DFT results

formula	space group	theory	formation energy per atom [eV per atom]
Sr3Nb2SnO9	P4/mmm, tetragonal	SevenNet-l3i5 (machine-learned potential)	-2.56